| Crystal | Case | Method | Remark | log10 of net reaction events per site per second at 150 °C, disregarding competing reactions | log10 of net reaction events per site per second at 250 °C, disregarding competing reactions | log10 of net reaction events per site per second at 350 °C, disregarding competing reactions |
|---|---|---|---|---|---|---|
| NH<sub>2</sub>/NH-terminated amorphous Si<sub>3</sub>N<sub>4</sub> (4.3 NH<sub>2</sub>/nm², 4.3 NH/nm²) | reaction N-H* + HfCpCl3 → N-Hf(C5H5)Cl2* + HCl (HfCpCl3 = trichloro(cyclopentadienyl)hafnium) at a full inhibitor layer of acetylacetone (enol) (bound by Hacac + NH2* → C5H7O2* + NH3; 3.4 per nm²), 1.16 nm² cell, gas at 10 Pa | transition-state theory on ωB97M-V//r2SCAN+rVV10 | not checked against measurements; from a constrained structure, not a true saddle; its edge-sharing tetrahedra may be unusually reactive; one patch of a glass that a learned potential made; the final products' energy is unknown; the slab has a lower form; with estimated vibrations | -61.9 | -50.8 | -43.2 |